Task: estimate the ωB97M-V//ωB97X-D3(BJ) result for the gas-phase dissociation AlMe(tBu)⁻ → AlMe + tBu⁻ (remark: not checked against measurements).
Answer: ΔE_diss(0 K) 2.42 eV

Task: estimate the ωB97M-V//ωB97X-D3(BJ) result for the gas-phase dissociation C5Me5H⁺ → C5Me5⁺ + H (parent molecule: pentamethylcyclopentadiene) (remark: not checked against measurements).
Answer: ΔE_diss(0 K) 3.12 eV

Q: What does ωB97M-V//ωB97X-D3(BJ) give for the gas-phase dissociation NEtMe2⁺ → NEtMe⁺ (rearranged) + CH3 (parent molecule: ethyldimethylamine) (remark: not checked against measurements)?
A: The ΔE_diss(0 K) is 0.83 eV.

Q: What does ωB97M-V//ωB97X-D3(BJ) give for the gas-phase dissociation Al(SiH3)Cl⁻ → Al(SiH3)⁻ + Cl (remark: not checked against measurements)?
A: The ΔE_diss(0 K) is 5.09 eV.